Calculated properties

The reaction Si-H* + InMe3 → Si-InMe2* + CH4 (ligand exchange on a hydrogen-ended surface) on Si(111), with one H on each top Si atom (1.15 nm² cell) was studied in transition-state theory on HSE06-D3(BJ)//r²SCAN+rVV10 (remark: not checked against measurements), where its log10 of the rate constant of crossing the barrier in s⁻¹ (from the adsorbed state, 300 °C) equals 1.5 and its log10 of the rate constant of crossing the barrier in s⁻¹ (from the adsorbed state, 400 °C) equals 3.0.